First-principles data

Q: What does HISS give for an O vacancy near the interface of amorphous Al2O3 on amorphous SiO2 (5.2 Å into the amorphous Al2O3 from interface 1) (remark: one site in one model; a metastable level in HSE06; the glass itself may hold the carrier; the same calculation in HSE06 missed its lab check)?
A: The transition level above valence band of amorphous Al2O3 (0/-1) is 6.14 eV and the transition level above valence band of amorphous Al2O3 (-1/-2) is 5.58 eV.